Simulation summary

rhombohedral Ga₂Li₃ (space group No. 166), neutral gallium-on-lithium antisite (GaLi) (next to 8 Ga and 6 Li), in the gallium-rich limit, using a cell of 35 atoms by SCAN (remark: doubtful: it includes the strain energy of another functional's geometry) -> formation energy 0.19 eV
rhombohedral ordered InAs₀.₅Sb₀.₅ (space group No. 160), neutral indium vacancy (VIn) (next to 3 As and 1 Sb), 32-atom supercell, elemental reference states by PET-OMat-S (machine-learned potential) -> formation energy 2.65 eV